DFT results

| Compound | Symmetry | Theory | Onset of direct absorption at 1 per μm [eV] | Theoretical onset above band gap [eV] | Onset of direct absorption at 10 per μm [eV] | Direct absorption at 589 nm [per μm] | Efficiency of an ideal solar cell 0.5 μm thick by direct absorption [%] |
|---|---|---|---|---|---|---|---|
| Br1 F3 Mn2 | No. 164 | r²SCAN+U+rVV10 shifted to the HSE06 gap | 5.29 | 0.98 | 6.67 | 0.00 | 0.0 |